crystal  space group  system  method  adsorption energy ΔE<sub>ads</sub> of S at the random-phase approximation (RPA) level [eV]
Ta<sub>4</sub>MoC<sub>4</sub>  I4/m, tetragonal  (0 0 1) surface, sites: 1  RPA, on RPBE's structures  -3.12
Li<sub>3</sub>Pt<sub>3</sub>As<sub>2</sub>  Cmcm, orthorhombic  (0 0 1) surface, sites: 1  RPA, on RPBE's structures  -0.92